Simulation summary

crystal; case; functional; remark; energy relative to the adsorbed state Cl* [eV]
subsurface interstitial Cl under the Si-terminated NbSi2(10-12) surface; 1.0 Cl atoms/nm², most stable site up to 2.15 Å deep; r2SCAN+rVV10 on rescaled rev-vdW-DF2 geometries; "the same calculation in rev-vdW-DF2 missed its lab check on pure metals; a host atom moved far off its site; metastable, as a structure with a displaced host atom lies over 1 eV lower; reference state: a host atom moved far off its site"; 6.99